DFT results

Compound & Symmetry & Case & Method & τ_true at shear strain γ = 1.4% [GPa] & τ_true at shear strain γ = 3.5% [GPa] & τ_true at shear strain γ = 7% [GPa] & τ_true at shear strain γ = 10.5% [GPa] & τ_true at shear strain γ = 14% [GPa] & τ_true at shear strain γ = 17.5% [GPa] \\
\hline
Si & No. 227 & ordered substitutional alloy with In occupying 1/16 of the Si sites, neutral Si15In cell of symmetry F-43m, in shear on (111) along [11-2], other stresses relaxed & PBEsol & 0.45 & 1.12 & 2.30 & 3.32 & 4.10 & 4.60 \\